First-principles data

When tetragonal Sr4ZnIn intermetallic in No. 123 (-1.2% uniaxial strain along [001]) is calculated with HSE06, the calculated energy gap is 0.00 eV.
We ran PBEsol on rocksalt AlN (-1.5% biaxial strain in the (111) plane) and found that its calculated energy gap is 4.55 eV. In the lab, unstrained AlN (phase not stated) shows a band gap of 6.2 eV (298 K, second group's measurement, ±0.1 eV, optical absorption).